Calculated properties

Calculations on the B–Sn complex (B_C–Sn_C) in cubic diamond (C) (charge 0, spin 1/2, about C3v symmetry, nucleus: C with 1 B at 1.54 Å, 3 C at 1.54 to 1.55 Å and 1 Sn at 2.56 Å, 1.54 Å from the atom with the most spin, mean of 3 alike) with HSE06 yield an isotropic ¹³C hyperfine coupling a of -6.55 MHz, an axial ¹³C hyperfine coupling b (A∥ = a + 2b) of 4.10 MHz, a net spin on the atom (in its Voronoi cell) of 0.029 electrons, a net s spin on the atom (in its PAW sphere) of -0.001 electrons and a net p spin on the atom (in its PAW sphere) of 0.012 electrons.
With PBEsol on HSE06 geometries, we obtain for a C antisite on the Si site adjacent to vanadium on the Si site in 4H-CSi (P63mc, #186) (4H polytype, charge 0, spin 1/2, on the quasi-cubic site of Si and the quasi-cubic site of Si, about C1 symmetry, nucleus: C with 1 C at 1.62 Å, 2 Si at 1.93 to 1.94 Å and 1 V at 1.99 Å, 1.99 Å from the atom with the most spin) an isotropic ¹³C hyperfine coupling a of -14.2 MHz, an axial ¹³C hyperfine coupling b (A∥ = a + 2b) of -0.35 MHz and a net spin on the atom (in its Voronoi cell) of -0.007 electrons.